At the DFT-PBEsol level, the band of the antisymmetric N-C stretch of CH3 bonded to N (mixed with the rock of CH3 bonded to N; the lower in wavenumber of 2 such; one mode per cell) at the reacting site after the step Hf(NMe2)4 → Hf(NMe2)3* + NMe2* on p(2×2) asymmetric-dimer phase of bare Ge(100) (1.3 nm² cell) (remark: not checked against measurements; another conformer than in r2SCAN+rVV10; the product may have lower forms; rough, from few k-points) shows a sum of the two in-plane components of the infrared intensity per cell of 2.8 km/mol.
At the DD-PBE0 on HSE06 geometries level, Ni on Si's site in 3C-SiC in F-43m (3C polytype, charge +1, spin 1/2, about C3v symmetry, nucleus: Si with 4 C at 1.88 to 1.89 Å, 3.07 Å from the atom with the most spin, mean of 3 alike) (remark: the isotropic part lacks core polarization) shows a ²⁹Si isotropic hf coupling (A<sub>xx</sub> + A<sub>yy</sub> + A<sub>zz</sub>)/3 of 12.1 MHz and an anisotropic ²⁹Si hyperfine constant b (A∥ = a + 2b) of 0.13 MHz.
At the RPBE//r2SCAN+rVV10 level, the reaction H2(g) + Cl* → H* + HCl(g) (exchange with a surface group; the molecule's H atom bonds to the surface group's Cl atom, and the rest of the molecule stays on the surface) at a surface In atom on otherwise clean (2×4)-reconstructed (001) surface of InP with mixed dimers (a neighbouring P bears H, 2.77 nm² cell) (remark: not checked against measurements) shows a ΔE‡ (from the adsorbed state) of 1.47 eV, an E<sub>TS</sub> − E(separated reactants) of 1.50 eV, a reverse activation barrier measured from the adsorbed final state of 0.47 eV and an effective energy barrier including the desorption step (largest climb from any state to any later state) of 1.50 eV.
At the r2SCAN+rVV10 level, the reaction PH3(g) → PH2* + H* (dissociative adsorption; PH2 goes to the Ga atom and H to the As atom) at two bonded surface atoms (bare Ga and bare As) on +1.5% biaxially strained clean GaAs(110) (1.39 nm² cell) shows a net Bader charge of the reacting As atom at the saddle point of -0.61 e, a net Bader charge of the reacting Ga atom at the saddle point of 0.75 e, a net Bader charge of the reacting P atom at the saddle point of 0.82 e and a net Bader charge of the reacting H atom at the saddle point of 0.02 e.
According to DFT (r2SCAN), the recoil ejection of Ir from the surface of clean (111)-oriented iridium surface (kick along the outward normal to the Ir atom, which has 9 Ir-Ir bonds to the surface and is outermost, 0.76 nm² cell at 0 K) (remark: this method missed its lab check on differences between elements' cohesive energies) has a frozen-geometry removal energy E<sub>rem</sub> of neutral Ir of 8.94 eV.
According to r2SCAN-D4/SMD//B3LYP-D4, Sc–N bond cleavage in ScCl<sub>2</sub>(H<sub>2</sub>O)-NHSc(OH)<sub>2</sub>(H<sub>2</sub>O) (a cluster model of ScN) by F⁻ in aqueous solution (3 further explicit waters, etchant at 1 mol/L, a path on which the metal first binds the new group) (remark: this method missed its lab check; includes the metal's uptake of water; the metal may hold too few waters; forms with a further bridge, which can be much lower, were left out) has a G<sub>rel</sub> of the reactant complex (RC) at 25 °C, with the infinitely separated reactants set to zero of -84.2 kJ mol⁻¹, a Gibbs free energy change at 25 °C from the separated reactants to transition state 1 (Sc-F bond-forming step) of -55.4 kJ mol⁻¹, a free energy at 25 °C of the intermediate with the bond unbroken and a new non-aqua ligand on the metal centre, relative to the isolated reactants of -110.7 kJ mol⁻¹, a ΔG‡ of the second TS (Sc–N scission with H transfer, 25 °C) measured from the separated reactants of -60.0 kJ mol⁻¹ and a ΔG(separated reactants → product complex) at 25 °C of -171.2 kJ mol⁻¹.
At the r2SCAN-D4/SMD//B3LYP-D4 level, the aqueous cleavage of the Y-O bond of YF2(H2O)-OY(OH)2(H2O) (a cluster model of Y2O3) by H3PO4 (3 further explicit waters, etchant at 1 mol/L, a path on which the metal first binds the new group) (remark: this method missed its lab check; includes the metal's uptake of water; the metal may hold too few waters; forms with a further bridge, which can be much lower, were left out) shows a G<sub>rel</sub> of the reactant complex (RC) at 25 °C, with the infinitely separated reactants set to zero of -141.6 kJ mol⁻¹, a Gibbs free energy change at 25 °C from the separated reactants to transition state 1 (Y-O bond-forming step) of -137.3 kJ mol⁻¹, a G(first intermediate) − G(separated reactants) at 25 °C (intermediate with the bond intact and a new non-water group on the metal) of -172.7 kJ mol⁻¹, a G(TS2) − ΣG(isolated reactants) for the Y–O bond-forming step at 25 °C of -156.8 kJ mol⁻¹, a ΔG(separated reactants → Int2) at 25 °C, with the bond still intact and a new ligand other than water on the metal of -178.0 kJ mol⁻¹ and a ΔG(separated reactants → product complex) at 25 °C of -146.8 kJ mol⁻¹.
At the r2SCAN+rVV10 level, acetic acid adsorbed on amorphous Ta2O5 with 4.7 OH per nm² (coverage 0.79 per nm², intact) (remark: one small patch, and a learned potential made the glass; the surface is metastable, as it has a lower form; at best metastable, as a reacted form is lower in r2SCAN+rVV10) shows a d<sub>min</sub>(O_ads-Ta_surf) of 2.27 angstrom, a d<sub>min</sub>(H···O) of O-H···O hydrogen bonds, adsorbate H to acceptor of 1.68 angstrom, a largest change in C-O bond length on adsorption of -0.048 angstrom, a largest change in O-H bond length on adsorption of 0.034 angstrom and a largest change in C-H bond length on adsorption of 0.011 angstrom.